Simulation summary

DFT-r2SCAN gives HfSnO₄ in No. 51 (under biaxial strain of -1.5% in the (100) plane) an electron effective mass m* of 0.75 m_e.
PET-OMat-S (machine-learned potential) gives Hf₃Ge₃N₈ in No. 146 an E_f of -0.72 eV atom⁻¹.
LAK gives CoPt7Si8 in Pm a computed electronic band gap of 0.00 eV.
DFT (LDA) predicts that a sheet of SnMoSe4 has a density of states within about 0.2 eV of the Fermi energy of 0.354 states/eV per atom.
DFT-PBE predicts that ordered Mg₀.₅Zn₀.₅O in No. 156 (under an applied pressure of 5 GPa) has a static εr of 7.3.
HSE06@PBE predicts that HfSiC₂ in No. 160 has a computed direct gap Eg,dir of 2.111 eV.
DFT-PBE predicts that ordered W₀.₅Mo₀.₅N in No. 194 has a D_calc of 12.57 g/cm³ and an average nearest-neighbor distance ⟨dNN⟩ of 2.176 Å.
TPSS gives an ultrathin sheet of ordered Bi₂S₁.₅Se₁.₅ a valence band maximum below the vacuum level of 5.84 eV.
SevenNet-0 (machine-learned potential) gives CuMnSb in No. 119 a V/N of 19.0 Å^3/atom.
AM05 gives NiAg in No. 166 a net magnetization of 0.18 μB per atom.
DFT-PBE gives ordered GaP₀.₇₅As₀.₂₅ in No. 38 (under an applied pressure of 1.5 GPa) a lowest q = 0 optical phonon frequency ν_opt (minus sign if imaginary) of 66.40 1/cm.
PBE+D3(BJ) gives β-gallium monoselenide (sheared by +3.38% between the [11̄00] and [0001] axes) a lowest q = 0 optical phonon frequency ν_opt (minus sign if imaginary) of 16.94 1/cm.
Stillinger-Weber (force field) predicts that ordered ZnS₀.₄Se₀.₆ in No. 119 (under biaxial strain of +0.5% in the (100) plane) has a V/N of 21.8 Å^3/atom.
DFT-PBEsol predicts that Y₆NiI₁₀ in No. 2 has a longest Y bond length in the first coordination shell of 2.643 Å.
rev-vdW-DF2 gives AgBiNH in No. 160 an electron effective mass m* of 0.39 m_e.
DFT-PBE predicts that Fe₂Co₃Ag₃ in No. 99 (uniaxial [100] strain of -1.2%) has a lattice parameter c of 7.359 Å, a D_calc of 9.156 g/cm³, an average nearest-neighbor distance ⟨dNN⟩ of 2.531 Å, a smallest first-neighbour distance of cobalt of 2.403 Å, a longest Co bond length in the first coordination shell of 2.746 Å and a mean lateral strain ε_lat of 0.498 %.